Computed values

Calculations on a Ta atom (bonded to 5 N, and to N of the surface) of intact adsorbed Ta(NMe2)5 on distorted cubic TaN(100) without adsorbates (0.65 nm⁻² coverage) with PBEsol ΔSCF on r²SCAN+rVV10 geometries (remark: its lab check passed, but had no case like this; the thin slab distorts; the surface is metastable, as it has a lower form; partly dissociated, with a bond stretched by over 18%; the slab is probably too thin, so it may be 0.4 eV off; less sure for a transition metal in a compound) yield a core-level Ta 4f7/2 binding-energy shift (relative to the substrate's own line) of 0.27 eV.

With r²SCAN ΔSCF on r²SCAN+rVV10 geometries, we obtain for a Ta atom (in Cl4Ta; bonded to 4 Cl, and to 2 O of the surface) of reacted TaCl5 (split into Cl4Ta (on Ga and O) and Cl (on Ga)) on bare β-Ga2O3(010) (coverage 0.73 per nm²) (remark: not checked against measurements; the surface is metastable, as it has a lower form; other products may be lower; less sure, as electrons probably drifted into a level that the hole pulls down; less sure for a transition metal in a compound) a core-level Ta 4f7/2 binding-energy shift (relative to Ta bonded to 5 Cl in gaseous TaCl5) of -1.38 eV and a final-state (screening) part of the Ta 4f7/2 shift (relative to Ta bonded to 5 Cl in gaseous TaCl5) of -1.10 eV.